Simulation summary

A Zn atom (bonded to 5 O and 1 H; to 5 O without the defect; 2.04 Å from the defect) at interstitial H (charge -1; as H on metal; nearest metals Zn at 1.6 Å, Zn at 2.0 Å, Zn at 2.6 Å, Ga at 3.1 Å and Ga at 3.2 Å) in underdense amorphous InGaZnO₄ of density 5.53 g/cm³ was studied in r2SCAN (remark: not checked against measurements; a learned potential made the glass; usually not the lowest form at this charge; without the cell's charged background, about 0.2 eV higher per unit of positive charge; with the core hole its sign may differ), where its initial-state contribution to the Zn 1s binding energy shift from the average over Zn atoms in the defect-free film equals -0.78 eV and its initial-state contribution to the Zn 1s binding energy shift, referenced to the same atom with no defect present equals -0.23 eV.